r2SCAN+rVV10 predicts that AgGaP<sub>2</sub>S<sub>6</sub> in C2 (orbitals: Ag Ga P S) has a computed smallest direct bandgap minus fundamental bandgap of an isolated layer of 0.18 eV, a monolayer ionization potential of 6.04 eV, a vacuum potential step across an isolated monolayer of 0.00 eV, a computed band gap increase from bulk to freestanding monolayer of 0.42 eV and a 2D magnetization M<sub>2D</sub> of a freestanding layer of 0 μB per nm².

HSE06 hybrid DFT predicts that KNaO<sub>3</sub>Sn<sub>2</sub> in P2<sub>1</sub>3 has a computed band gap E<sub>g</sub> of 1.43 eV.

r2SCAN+rVV10 gives Ac<sub>2</sub>MgS<sub>6</sub>Ti (112) in P2<sub>1</sub>/c a γ<sub>surf</sub> of 0.79 J/m².

the study of adsorption in HSE06 (starting from r2SCAN+rVV10's structures) gives AlGe<sub>2</sub>Ir<sub>2</sub>PdTe<sub>3</sub> (100) in P2<sub>1</sub>/c (slab: large) an E<sub>ads</sub> of CO (HSE06) of -0.41 eV.